crystal  space group  case  functional  peak p-type ZT at 300 K with the calculated lattice thermal conductivity
Cu₂MgSiTe₄  I4̄2m  -  derived from AMSET without the carriers' screening of phonons (r²SCAN's bands fitted to HSE06's, with spin-orbit coupling), and from the phonons' Boltzmann equation (r²SCAN)  0.073
HgZn2Se3  Cc  -  derived from AMSET without the carriers' screening of phonons (r²SCAN's bands fitted to HSE06's, with spin-orbit coupling), and from the phonons' Boltzmann equation (r²SCAN+rVV10)  0.10
AlTe  P6$_3$/mmc, no. 194  -  derived from AMSET without the carriers' screening of phonons (r²SCAN's bands fitted to HSE06's, with spin-orbit coupling), and from the phonons' Boltzmann equation (r²SCAN+rVV10)  0.0095
In$_2$GeS  I$\bar{4}$2d, no. 122  -  derived from AMSET without the carriers' screening of phonons (r²SCAN's bands fitted to HSE06's, with spin-orbit coupling), and from the phonons' Boltzmann equation (r²SCAN+rVV10)  0.095
Ga4SnSb2Se  I-42m  -  derived from AMSET without the carriers' screening of phonons (r²SCAN's bands fitted to HSE06's, with spin-orbit coupling), and from the phonons' Boltzmann equation (r²SCAN+rVV10)  0.0449
stannite Cu$_2$CdSiTe$_4$  -  -  derived from AMSET without the carriers' screening of phonons (r²SCAN's bands fitted to HSE06's, with spin-orbit coupling), and from the phonons' Boltzmann equation (r²SCAN+rVV10)  0.08
LiNbO3-type ZnTiO$_3$  R3c, no. 161  -  derived from AMSET without the carriers' screening of phonons (r²SCAN's bands fitted to HSE06's, with spin-orbit coupling), and from the phonons' Boltzmann equation (r²SCAN+U)  0.0308
La$_2$MgTiO$_6$  P2$_1$/c, no. 14  -  derived from AMSET without the carriers' screening of phonons (r²SCAN's bands fitted to HSE06's, with spin-orbit coupling), and from the phonons' Boltzmann equation (r²SCAN+U)  0.0262
Cu$_2$ZnSiSe$_2$S$_2$  C2, no. 5  -  derived from AMSET without the carriers' screening of phonons (r²SCAN's bands fitted to HSE06's, with spin-orbit coupling), and from the phonons' Boltzmann equation (r²SCAN)  0.046
BeCdSn$_2$P$_4$  I$\bar{4}$, no. 82  -  derived from AMSET without the carriers' screening of phonons (r²SCAN's bands fitted to HSE06's, with spin-orbit coupling), and from the phonons' Boltzmann equation (r²SCAN+rVV10)  0.0266
AgInTeSe  Cc, no. 9  temperature: 300, bands: hse06, carriers: holes, doping: 19  derived from AMSET without the carriers' screening of phonons (r²SCAN's bands fitted to HSE06's, with spin-orbit coupling), and from the phonons' Boltzmann equation (r²SCAN+rVV10)  0.173
As$_2$Se$_2$S  C2/m, no. 12  -  derived from AMSET without the carriers' screening of phonons (r²SCAN's bands fitted to HSE06's, with spin-orbit coupling), and from the phonons' Boltzmann equation (r²SCAN+rVV10)  0.13
CdAlSbS  Pmn2$_1$, no. 31  temperature: 300, bands: hse06, carriers: holes, doping: 19  derived from AMSET without the carriers' screening of phonons (r²SCAN's bands fitted to HSE06's, with spin-orbit coupling), and from the phonons' Boltzmann equation (r²SCAN+rVV10)  0.0356
Cu2CdSiSe4  I-42m  temperature: 300, bands: hse06, carriers: holes, doping: 19  derived from AMSET without the carriers' screening of phonons (r²SCAN's bands fitted to HSE06's, with spin-orbit coupling), and from the phonons' Boltzmann equation (r²SCAN)  0.087
SrGa$_2$N$_2$  R$\bar{3}$m, no. 166  -  derived from AMSET without the carriers' screening of phonons (r²SCAN's bands fitted to HSE06's, with spin-orbit coupling), and from the phonons' Boltzmann equation (r²SCAN)  0.0119
CaIn$_2$N$_2$  R$\bar{3}$m, no. 166  -  derived from AMSET without the carriers' screening of phonons (r²SCAN's bands fitted to HSE06's, with spin-orbit coupling), and from the phonons' Boltzmann equation (r²SCAN)  0.0265
Lu3CuO6  P-1  -  derived from AMSET without the carriers' screening of phonons (r²SCAN's bands fitted to HSE06's, with spin-orbit coupling), and from the phonons' Boltzmann equation (r²SCAN+U)  0.017
Ta$_2$Ni$_3$Se$_8$  Pbam, no. 55  -  derived from AMSET without the carriers' screening of phonons (r²SCAN's bands fitted to HSE06's, with spin-orbit coupling), and from the phonons' Boltzmann equation (r²SCAN)  0.081